| formula | symmetry | case | theory | density of states within about 0.2 eV of the Fermi level [states/eV per atom] |
|---|---|---|---|---|
| MoRuN2 (11-20) surface | P6_3/mmc | 5.7 Å thick | DFT-PBEsol | 0.606 |